Computed values

formula; space group; case; theory; remark; electron work function [eV]
MgPt2Si2; C2/m; (010) surface, 10.3 Å film; r²SCAN; -; 4.35
MgSc4Al5; P4/mmm; (110) surface, 6.7 Å film; LDA; -; 4.01
SrLa4Te5; I4/mmm; (100) surface, 9.1 Å film; HSEsol; -; 2.74
NbW4Mo; Amm2; (010) surface, 9.5 Å film; r²SCAN; doubtful: the cells may differ in a second way, such as a distortion that only some of them made, so their differences needn't come from the stated change; 4.24
PtNi8; I4/mmm; (100) surface, 3.7 Å film; PBEsol+SOC; -; 4.56
RhPdBi4; P4/mmm; (101) surface, 7.7 Å film; r²SCAN; -; 4.23
Hf3ZrC4; P4/mmm; (110) surface, 6.9 Å film; HISS; -; 3.86
Ag2Cu; Fmmm; (110) surface, 7.6 Å film; BEEF-vdW; -; 4.38
Pd8Al2Sb; C2/m; (100) surface, 13.2 Å film; r²SCAN; -; 4.51
NaOsO3; Pnma; (100) surface, 10.7 Å film; vdW-DF; -; 5.00
Y5Ir2; -; (001) film, about 7 Å thick; HSE; -; 3.07
Ta5Nb4Pt; -; film, in (110) orientation,, about 9 Å thick ({110} on the underlying cubic axes), with V for the outermost Nb; HSE; -; 4.57
TiCoSi4; R-3m; (11-20) surface, 9.0 Å film; optB86b-vdW; -; 4.62
Ti4C2AsP; P-6m2; (11-20) surface, 4.7 Å film; r²SCAN; -; 4.08
CaPt6B2; P6/mmm; (10-11) surface, 7.2 Å film; HSE; -; 4.97
Ta5Fe; P4/mmm; (110) surface, 9.0 Å film; r²SCAN; -; 4.70
TaCo2Ni; R-3m; (0001) surface, 6.2 Å film; LDA+SOC; -; 5.26
LiScIrSb; F-43m; (110) surface, 11.3 Å film; r²SCAN; -; 2.56
Sc3NiZn2; P4/mmm; (110) surface, 6.8 Å film; HISS; -; 3.76
MgScRhPd; -; film, in (110) orientation,, about 11 Å thick, with Li for the outermost Mg; GGA-PBEsol; -; 3.99
PtAu; Cmmm; (100) surface, 8.3 Å film; vdW-DF3-opt1; -; 5.35
Hf4C3; R-3m; (11-20) surface, 4.9 Å film; LDA; -; 3.27
Ti2InS; R3m; (11-20) surface, 5.0 Å film; r²SCAN; -; 3.73
Fe4Pd4Ni; I4/mmm; (110) surface, 11.4 Å film; HSE; -; 4.14
SrPtAuAl5; Imm2; (100) surface, 8.2 Å film; GGA-PBEsol; -; 4.13
Sc2Ge; P4/nmm; (001) surface, 14.8 Å film; r2SCAN+rVV10; -; 3.14
Mg4La2NiAu; Amm2; (010) surface, 11.0 Å film; HSE; -; 3.17
Rh3Ni4; -; film, in (001) orientation,, about 12 Å thick ({100} on the underlying cubic axes); LDA; doubtful; 5.57
Nb2CN; P3m1; (11-20) surface, 4.6 Å film; GGA-PBEsol; -; 3.96
La3NTeSe; P21/m; (010) surface, 6.3 Å film; SCAN+rVV10; -; 2.77
Ti2NbPd8; C2/m; (001) surface, 6.0 Å film; HSE; -; 4.11
Ti2Ru; I4/mmm; (100) surface, 6.1 Å film; r2SCAN+rVV10; -; 3.76